Calculated properties

Calculations on matlockite-type ClOY(1 0 0) surface (t_film = 9.8 Å) with DFT (PBE) yield an ionisation energy of 6.0 eV.

With DFT (PBE), we obtain for GeO4Sn(1 0 0) surface (Cmmm) (t_film = 9.7 Å) an ionisation energy of 7.6 eV.

Calculations on Al2GaInSb4(0 1 0) surface (Cm) (t_film = 4.4 Å) with DFT (r2SCAN) yield an ionisation energy of 5.2 eV.

Calculations on ferroelectric LiO3Ta(11-20) surface (R3c) (t_film = 7.8 Å) with DFT (PBE) yield an ionisation energy of 7.0 eV.

With HSEsol, we obtain for zinc-blende GeSi(1 1 0) surface (H-passivated thin film, t = 3.9 Å) an ionisation energy of 5.5 eV.

With vdW-DF-cx, we obtain for hexagonal La2O3(0 0 1) surface (P-3m1) (t_film = 6.0 Å) an ionisation energy of 5.5 eV.

Calculations on an isolated sheet of PSi with DFT (PBEsol) yield an ionisation energy of 5.8 eV.

With revPBE, we obtain for the (110) surface of HfSiO4 (I41/amd) (9.3 Å film) an ionisation energy of 7.6 eV.